Calculations on the reaction I(g) → I(surface) on I/ZrN(100) with 9.5 I atoms nm⁻² adsorbed on the originally clean surface (0.84 nm^2 surface supercell) with rev-vdW-DF2//r²SCAN+rVV10 (remark: not checked against measurements) yield a cumulative average reaction energy up to this coverage, starting from zero of -2.44 eV.
Calculations on the reaction HI(g) → I(surface) + 1/2 H2(g) on initially unpassivated, dimerized germanium (100) in the buckled p(2×2) structure, after adsorbing 1.6 iodine atoms per nm² (1.28 nm^2 surface supercell) with rev-vdW-DF2//r²SCAN+rVV10 (remark: r2SCAN+rVV10 missed its lab check on metals) yield a cumulative average reaction energy up to this coverage, starting from zero of -1.47 eV.
Calculations on the reaction H(g) → H(surface) on initially unpassivated rhodium (100) surface with hydrogen adsorbed to an areal density of 20.9 atoms/nm² (1.15 nm^2 surface supercell) with r²SCAN+rVV10 (remark: this method missed its lab check; its electronic state is in doubt; r2SCAN+rVV10's magnetism here may be an artefact) yield a cumulative average reaction energy up to this coverage, starting from zero of -2.88 eV.
With RPBE//r²SCAN+rVV10, we obtain for the reaction O(surface) + Cl2(g) → 2 Cl(surface) + 1/2 O2(g) on initially bare α-Al2O3(0001), after replacing 2.9 O per nm² by 2 Cl each (1.37 nm² cell) (remark: not checked against measurements; a rebuilt layer, which a real surface needn't reach) a cumulative average reaction energy up to this coverage, starting from zero of -1.09 eV.
With HSE06//r²SCAN+rVV10, we obtain for the reaction 1/2 O2(g) → O(surface) on O/GaAs(110) with 8.9 O atoms nm⁻² adsorbed on the originally clean surface (1.35 nm^2 surface supercell) (remark: r2SCAN+rVV10 missed its lab check on metals; a rebuilt layer, which a real surface needn't reach) a cumulative average reaction energy up to this coverage, starting from zero of -2.39 eV and a ΔE_r averaged over the coverage interval starting at 4.4 nm⁻² and ending at this coverage of -2.37 eV.
With RPBE//r²SCAN+rVV10, we obtain for the reaction HF(g) → HF(surface, split or whole) on F-containing a-SiO2 with 5.5 HF/nm² adsorbed (rearranged structure) (1.45 nm^2 surface supercell) (remark: not checked against measurements; a rebuilt layer, which a real surface needn't reach; one patch of a glass that a learned potential made) a ΔE_r averaged over the coverage interval starting at 4.1 nm⁻² and ending at this coverage of -0.53 eV.
Calculations on the reaction Br(g) → Br(surface) on initially bare Si(111), with adatoms and rest atoms (2×2), after adsorbing 11.7 Br per nm² (1.53 nm² cell) with RPBE//r²SCAN+rVV10 (remark: r2SCAN+rVV10 missed its lab check on metals; a rebuilt layer, which a real surface needn't reach; this coverage is unstable against its neighbours, or a lower structure was missed) yield a cumulative average reaction energy up to this coverage, starting from zero of -2.37 eV.
Calculations on the reaction HF(g) → F(surface) + 1/2 H2(g) on initially unpassivated palladium (111) surface with fluorine adsorbed to an areal density of 1.3 atoms/nm² (0.79 nm^2 surface supercell) with rev-vdW-DF2//r²SCAN+rVV10 (remark: r2SCAN+rVV10 missed its lab check; its electronic state is in doubt; r2SCAN+rVV10's magnetism here may be an artefact) yield a cumulative average reaction energy up to this coverage, starting from zero of 0.55 eV.